First-principles data

We ran HSE06 on r²SCAN geometries on a Zn atom (bonded to 4 O at 1.96 to 2.09 Å) in amorphous 2:3:1 indium-gallium-zinc oxide (defect-free quenched configuration #7) (remark: such values missed their lab check; a learned potential made the glass) and found that its quadrupole coupling C_Q of ⁶⁷Zn is 10.4 MHz.
When gaseous c-C3H6 (name: cyclopropane) is calculated with G0W0@ωB97X-D3(BJ)//ωB97X-D3(BJ), the binding energy of occupied level 1 (counted from the highest, with levels of like energy grouped) is 11.0 eV, the binding energy of occupied level 2 (counted from the highest, with levels of like energy grouped) is 13.3 eV, the binding energy of occupied level 3 (counted from the highest, with levels of like energy grouped) is 16.1 eV and the binding energy of occupied level 4 (counted from the highest, with levels of like energy grouped) is 17.1 eV.
We ran r2SCAN meta-GGA on a nearest-neighbor C_S–Re_Mo pair in 2H-MoS2 in P63/mmc, #194 (2H polytype, at the measured lattice, charge -1, atom: C with 1 Re at 1.97 Å and 2 Mo at 2.05 Å, part of the defect) and found that its Bader charge of C (ground state) is -0.89 e.
When H_i in bromellite (BeO) (total magnetic moment 0 μB for q = +1 and 1 μB for q = 0, metastable configuration at q = 0) is calculated with HISS (remark: one charge is never the lowest (negative U); the carrier changes its orbital on the way; from an extrapolated curve; such barriers missed their lab check, and real ones can be far lower), the classical capture barrier from the configuration-coordinate curves (electron capture at charge +1) is 0.00 eV.
We ran PBEsol ΔSCF on r²SCAN geometries on a nearest-neighbor Ge_La–Zr_La pair in A-type La2O3 (charge +2, atom: Zr with 6 O at 2.10 to 2.20 Å, part of the defect) (remark: such values missed their lab check, which had only other elements) and found that its core-level Zr 3d binding-energy shift (relative to Zr on La's site at charge +1) is 0.09 eV.
We ran r2SCAN meta-GGA on As_N at the perfect basal screw dislocation in GaN in P63mc, #186 (Burgers vector 1/3⟨11-20⟩, line along ⟨11-20⟩, core structure: shuffle set, in the middle of a six-membered ring, one defect per 12.7 Å of line) and found that its distance from As to its nearest atom (at the core, charge 0) is 2.31 Å, its Löwdin charge of As (at the core, charge 0) is -0.20 e, its distance of its best site from the core's centre (charge 0) is 1.4 Å and its excess Voronoi volume of its best site in the clean core (charge 0) is 3.2 %.
We ran PBEsol on HSE06 geometries on a nearest-neighbor Cl_O–N_O pair in β-Ga2O3 (charge +1, spin 1/2, on the O site with 3 Ga at a mean 1.91 Å and the O site with 3 Ga at a mean 1.87 Å, about C1 symmetry, nucleus: Ga with 4 O at 1.82 to 1.88 Å, 3.4 Å from the atom with the most spin) (remark: the isotropic part lacks core polarization) and found that its isotropic ⁶⁹Ga hyperfine coupling a is -10.4 MHz and its axial ⁶⁹Ga hyperfine coupling b (A∥ = a + 2b) is 0.45 MHz.
When the reaction AlH3(N(CH3)3)* → AlH2(N(CH3)3)* + H* on Al-terminated Al3Ti(110) precovered with 3.6 CH3CH(CH3)O per nm² (A = 1.4 nm²) is calculated with harmonic transition-state theory on RPBE//rev-vdW-DF2 (remark: the layer rearranges into a higher form than its reference, and a lower one may exist; may be too fast, as any rise to the separated fragments isn't counted), the log10 of the reaction probability per collision from the gas (300 °C, if the layer doesn't block it) is -17.7.
We ran r2SCAN meta-GGA on an O atom (bonded to 1 In and 2 Ga; 2.00 Å from the defect) at interstitial H (charge +1; as a hydroxyl; nearest metals Zn at 2.3 Å, Ga at 2.5 Å, Ga at 2.6 Å, Zn at 2.7 Å and Ga at 3.1 Å) in amorphous 1:3:6 indium-gallium-zinc oxide (remark: such values missed their lab check; a learned potential made the glass) and found that its quadrupole coupling C_Q of ¹⁷O is 4.05 MHz and its field-gradient asymmetry η is 0.45.
When Ta(CH3)3Cl2_ad → Ta(CH3)2Cl2_ad + CH3_ad on H-precovered TaSi2(10-12) (Si-term., 13.8 H_ad/nm²) (A = 1.53 nm²) is calculated with r²SCAN+rVV10//rev-vdW-DF2 (remark: the same calculation in rev-vdW-DF2 missed its lab check on clean surfaces' barriers; the surface itself rearranges), the activation barrier from the adsorbed reactant is 0.96 eV and the energy of the transition state relative to the gas-phase reactant is 0.34 eV.
When water-induced Si–N bond scission in aqueous Si(OH)3-N(CH3)SiH3 (a molecular model of SiCN) (associative route in pure H₂O, 3 explicit waters in addition to the reactants) is calculated with PBE0-D3(BJ)/SMD//B3LYP-D4 (remark: this method missed its lab check; the change with temperature is unreliable; ωB97M-V's Si-N barriers are far below those from measured etch rates), the log10 of the Eyring rate per bond in s⁻¹ (80 °C, in pure water) is -0.2 and the log10 of the Eyring rate per bond in s⁻¹ (160 °C, in pure water) is 0.6.
We ran r²SCAN+rVV10 on the reaction WF5* → WF4* + F* (further dissociation; following WF6 → WF5* + F*; the grafted W is bonded to two O of the surface) on bare monoclinic HfO2(-111) (1.31 nm² cell) (remark: the saddle may be that of another motion) and found that its Bader charge of the reacting O atom at the transition state is -1.35 e, its Bader charge of the reacting W atom at the transition state is 3.24 e and its Bader charge of the reacting F atom at the transition state is -0.71 e.